Zr3NiPt2ZnAl2 (space group Amm2), (131) surface, ending in 2 Pt over 2 Zr by r²SCAN → E_vac − EF 4.16 eV
(11-21)-oriented Cu1 In1 Pr1 surface (space group No. 189), outermost layer CuIn, subsurface Pr by r²SCAN → E_vac − EF 3.85 eV